{"compound": "amorphous SiO2 with 2.1 OSiMe3 and 2.1 OH per nm²", "system": "etch step (*O)3Si(OSi(CH3)3) + HF(g) + H2O(g) → (*O)2SiF(OSi(CH3)3) + *OH + H2O(g) (HF breaking the Si-O back bond, with H2O as the proton's relay), at the Si that starts bonded to O at 1.59, O at 1.61, O at 1.65 and O at 1.65 Å, whose 1.61 Å bond breaks, 1.45 nm² cell", "method": "r2SCAN+rVV10", "remark": "one patch of a glass that a learned potential made; one site of one small amorphous model; the saddle covers only part of the step; charges from the smooth valence density", "Bader charge of the reacting Si atom at the transition state [e]": 3.25, "Bader charge of the reacting F atom at the transition state [e]": -0.86}